PBE+D3(BJ) predicts that an ultrathin sheet of trigonal S1 Se1 Si1 (P3m1) (2-layer slab) has a cleavage energy of 0.4 J/m².

LDA gives an ultrathin sheet of orthorhombic boron nitride (Fmm2) (1L) a cleavage energy of 0.2 J/m².

rev-vdW-DF2 gives an ultrathin sheet of rhombohedral Bi2 Ge1 Te4 (R-3m) (2-layer slab) a cleavage energy of 0.3 J/m².

LDA gives a sheet of delta-GaSe (P63mc) (3 layers) a cleavage energy of 0.1 J/m².